Computed values

At the r²SCAN ΔSCF level, zinc substituting for magnesium in MgO (charge 0, atom: Mg with 6 O at 2.10 Å, 3.0 Å from the defect) (remark: such values missed their lab check, which had only other elements; the frozen core may make Mg's shifts 10 to 20% too large) shows a core-level Mg 2p binding-energy shift (relative to the perfect crystal) of 0.02 eV, an initial-state part of the Mg 2p shift (relative to the perfect crystal) of 0.02 eV and a final-state (screening) part of the Mg 2p shift (relative to the perfect crystal) of 0.00 eV.